DFT results

Crystal & Symmetry & Case & Method & Remark & Result \\
\hline
low quartz (silica) & - & hydrogen interstitial complexed with a silicon vacancy, C1 geometry, q = -1 & r2SCAN meta-GGA & may depend on the cell's size and k-points & bond length H-O (at the defect) 1.058 Å; distance H···O (to the nearest acceptor that the defect's H faces) 1.44 Å; bond length O-O (at the defect) 1.486 Å; net spin moment 0 μB \\
zircon-type hafnium silicate & - & hydrogen interstitial complexed with an yttrium-on-hafnium substitution, C1 geometry, q = 0 & HSE06 at r2SCAN's lattice & - & bond length H-O (at the defect) 0.987 Å; distance H···O (to the nearest acceptor that the defect's H faces) 1.915 Å \\
α-Al2O3 & R-3c & Y on Al's site next to interstitial H, charge +1, C1 symmetry & HSE06 at r2SCAN's lattice & - & bond length H-O (at the defect) 0.986 Å; distance H···O (to the nearest acceptor that the defect's H faces) 1.727 Å \\
monoclinic ordered Hf₀.₅Zr₀.₅O₂ & Pc & hydrogen interstitial complexed with a silicon-on-hafnium substitution, polar orthorhombic polymorph, Hf/Zr ordered in alternate (001) layers, net charge +1, local symmetry C1 & HSE06 at r2SCAN's lattice & the structure may be metastable in r2SCAN & bond length H-O (at the defect) 0.971 Å; distance H···O (to the nearest acceptor that the defect's H faces) 1.904 Å; mean distance from Si to 5 O neighbours (for the defect's Si) 1.814 Å \\
MgO & Fm-3m & B on Mg's site next to interstitial H, charge +2, Cs symmetry & PBEsol at r2SCAN's lattice & - & bond length H-O (at the defect) 0.993 Å; distance H···O (to the nearest acceptor that the defect's H faces) 2.265 Å; mean distance from B to 3 O neighbours (for the defect's B) 1.407 Å \\
monoclinic IGZO & P2/m & hydrogen interstitial complexed with a zinc-on-gallium antisite defect, row-ordered Ga/Zn, charge state 0, Cs symmetry & RPBE at r2SCAN's lattice & - & bond length H-O (at the defect) 0.981 Å; distance H···O (to the nearest acceptor that the defect's H faces) 1.852 Å \\
zinc oxide & - & hydrogen interstitial complexed with a tin-on-zinc substitution, charge state +1, Cs symmetry & HSE06 at r2SCAN's lattice & - & bond length H-O (at the defect) 0.970 Å; distance H···O (to the nearest acceptor that the defect's H faces) 2.079 Å \\
baddeleyite (zirconium dioxide) & - & hydrogen interstitial complexed with a silicon-on-zirconium substitution, C1 geometry, q = +1 & HSE06 at r2SCAN's lattice & - & bond length H-O (at the defect) 0.982 Å; distance H···O (to the nearest acceptor that the defect's H faces) 1.732 Å; mean distance from Si to 4 O neighbours (for the defect's Si) 1.646 Å \\